First-principles data

Within r2SCAN meta-GGA, diamond (Fd-3m) with Si on 3.12% of the C sites (5.5×10²¹ cm⁻³) (periodic array of neutral dopants, at the undoped r2SCAN lattice, no spin-orbit coupling) (remark: not checked against measurements) is found to have a number of itinerant carriers in the host bands per dopant of 0.00.

An O atom (bonded to 3 Ga; 3.57 Å from the defect) at interstitial H (charge -1; as a hydroxyl; nearest metals Zn at 2.4 Å, Zn at 2.5 Å, Ga at 2.6 Å, Zn at 2.7 Å and Ga at 2.9 Å) in amorphous Ga-Zn mixed oxide with a molar Ga-to-Zn ratio of 1:1 was studied in HSE06 on r²SCAN geometries (remark: such values missed their lab check; a learned potential made the glass; metals trap two of the electrons), where its ¹⁷O QCC (C_Q) equals 5.77 MHz.

The Be_B–Be_B complex in h-BN (at the measured lattice, charge 0, spin 1, about C1 symmetry, nucleus: B with 3 N at 1.44 to 1.46 Å, 3.97 Å from the atom with the most spin) was studied in PBEsol on HSE06 geometries, where its isotropic ¹¹B hyperfine coupling constant equals -5.98 MHz, its dipolar hyperfine coupling T of ¹¹B (A∥ = a_iso + 2T) equals 1.17 MHz, its ¹¹B quadrupolar coupling constant C_Q equals 3.47 MHz and its atomic spin population (Voronoi partitioning) equals 0.002 electrons.

cyclo[CH(SiI2)CHCHCHCH]_ads → cyclo[CH(SiI)CHCHCHCH]_ads + I_ads at the Si/Ti-terminated Ti5Si3(0001) surface was studied in harmonic transition-state theory on RPBE//rev-vdW-DF2 (remark: the program warned about an electronic state; the surface itself rearranges), where its 300 °C reverse rate constant per site at unit coverages, log10(k/s⁻¹) equals -3.3.

Within r2SCAN meta-GGA, Sc on Al's site at the threading edge (a-type) dislocation in AlN [P63mc] (Burgers vector 1/3⟨11-20⟩, line along [0001], glide plane (1-100), core structure: 4 ring, one defect per 10.0 Å of line) (remark: this method missed its lab check in Si; the clean core has a lower form, which was corrected for) is found to have a defect–dislocation binding energy at E_F = E_V + 0.56 eV, positive for attraction of 2.35 eV and a defect–dislocation binding energy at E_F = E_V + 3.09 eV, positive for attraction of 2.35 eV.

A freestanding 1.1 nm (110) film of Al3Os2 [I4/mmm, tetragonal] (5 atomic layers) was studied in PBEsol on rescaled r²SCAN geometries (remark: this method missed its lab check on elements' work functions), where its Φ equals 4.89 eV.

Within rev-vdW-DF2, the band of the Hf-Cl stretch of Cl bonded to Hf (2 modes per cell) at the reacting site after the step O-HfCl3* + H2O → O-HfCl2(OH)* + HCl (earlier: HfCl4 binds at O-H and loses Cl as HCl) on hydroxylated m-HfO2(-111) surface (OH coverage: 2.3 nm⁻² terminal, 2.3 nm⁻² bridging) (1.3 nm² cell) (remark: not checked against measurements; the product may have lower forms; less sure, as it couples to atoms that were held) is found to have an infrared intensity per cell for polarization perpendicular to the surface of 33 km/mol.

Within PBEsol ΔSCF on r²SCAN+rVV10 geometries, a C atom (in a molecule with no bond to the surface; bonded to N and 2 C) of intact adsorbed aniline on Ru(0001), with a full layer of H in fcc hollows (coverage 0.99 per nm²) (remark: not checked against measurements; a charge-transfer final state, so the main line may lie higher) is found to have a core-level C 1s binding-energy shift (relative to C bonded to N and 2 C in gaseous aniline, after adding the adsorbate-free surface's work function) of -1.08 eV.